At the ωB97M-V//ωB97X-D3(BJ) level, gaseous SiF3(StBu) (name: (tert-butanethiolato)trifluorosilane) shows a C 2p share of the extra electron's orbital in the fragmented anion of 72 %, a H 1s share of the extra electron's orbital in the fragmented anion of 24 % and a root-mean-square radius of the extra electron's orbital in the fragmented anion of 1.7 Å.
At the ωB97M-V//ωB97X-D3(BJ) level, gaseous GeCpMe3 (name: (cyclopentadienyl)trimethylgermane) (remark: the ion is at best metastable) shows a C 2p share of the extra electron's orbital in the fragmented anion of 62 %, a Ge 4p share of the extra electron's orbital in the fragmented anion of 20 %, a Ge 4s share of the extra electron's orbital in the fragmented anion of 10 % and a root-mean-square radius of the extra electron's orbital in the fragmented anion of 2.5 Å.
According to ωB97M-V//ωB97X-D3(BJ), gaseous CHClI2 (name: chlorodiiodomethane) has a C 2p share of the extra electron's orbital in the fragmented anion of 69 %, a Cl 3p share of the extra electron's orbital in the fragmented anion of 13 %, a I 5p share of the extra electron's orbital in the fragmented anion of 11 %, a share of the extra electron's orbital in the fragmented anion that lies outside the free atoms' occupied shells of 5 % and a root-mean-square radius of the extra electron's orbital in the fragmented anion of 1.6 Å.
At the ωB97M-V//ωB97X-D3(BJ) level, gaseous Ni(CO)3(N2) (name: tricarbonyl(dinitrogen)nickel) shows a C 2p share of the extra electron's orbital in the fragmented anion of 65 %, a O 2p share of the extra electron's orbital in the fragmented anion of 24 %, a share of the extra electron's orbital in the fragmented anion that lies outside the free atoms' occupied shells of 11 % and a root-mean-square radius of the extra electron's orbital in the fragmented anion of 2.3 Å.
According to ωB97M-V//ωB97X-D3(BJ), gaseous Ni(C2Me2)(CO)3 (name: (2-butyne)tricarbonylnickel) has a C 2p share of the extra electron's orbital in the fragmented anion of 64 %, a O 2p share of the extra electron's orbital in the fragmented anion of 23 %, a share of the extra electron's orbital in the fragmented anion that lies outside the free atoms' occupied shells of 11 % and a root-mean-square radius of the extra electron's orbital in the fragmented anion of 2.3 Å.